Calculated properties

Compound; Symmetry; Functional; Remark; Minimum optical phonon frequency ω_min at the Γ point (imaginary modes negative) [1/cm]
trigonal FeCo₃Ni₈; P3̄1m; MEAM (force field); -; 108.3
rhombohedral Te₂As₂Se; R3̄m; rVV10; -; 37.92
K2AgCoH6; P-3m1; PET-OMat-S (machine-learned potential); -; 60.45
tetragonal BaAu₂AgGa; I4̄m2; PET-OMAD-S (machine-learned potential); -; 40.18
Ca2Mg2Cu; R-3m; SevenNet-0 (machine-learned potential); -; 69.68
hexagonal Co₄PtNi; P6/mmm; PET-OMat-S (machine-learned potential); -; 81.02
tetragonal CdIn₂GeAs₄; I4̄2m; DFT-PBEsol; -; 45.37
hexagonal MnCuGa; P6̄2m; PET-OMat-S (machine-learned potential); -; 75.56
cubic Ti₃Ga₂N; P4₁32; DFT-PBEsol; -; 108.8
BaCuGa2; Cmcm; PET-MAD-S 1.6 (machine-learned potential); -; 59.46
Ni3Cu2Al3; P-1; EAM (force field); -; 69.92
trigonal MgTlO₆I; P312; DFT-PBEsol; -; 87.76
MnPt5; Cmmm; DFT-PBEsol; -; 98.58
orthorhombic Co₅Pt₆Cu; Cmmm; PET-OMat-S (machine-learned potential); -; 75.98
Ca2WO5; C2; SevenNet-0 (machine-learned potential); doubtful: it relaxed to a cell whose proportions differ from the given one's by over 8%; 134.7
tetragonal ZnHfN₂; I4̄2d; MACE-MPA-0 (machine-learned potential); -; 100.7
tetragonal Nb₂Ru; I4/mmm; DFT-PBEsol; -; 145.2
tetragonal Zr₃Ti₂Zn; P4/mmm; DFT-PBEsol; -; 74.77
hexagonal Hf₄C₂SbAs; P6̄m2; PET-MAD-S 1.6 (machine-learned potential); -; 68.87
BaCoSi; P4/nmm; MACE-MPA-0 (machine-learned potential); -; 59.49
tetragonal HfTaAu; P4/nmm; DFT-PBEsol; -; 73.16
tetragonal YPtAg₂; I4/mmm; PET-OMAD-S (machine-learned potential); -; 85.51
orthorhombic Ti₅Co₆Ni; Immm; PET-OMat-S (machine-learned potential); -; 108.3
orthorhombic La₂GaTe; Cmcm; DFT-PBEsol; -; 34.10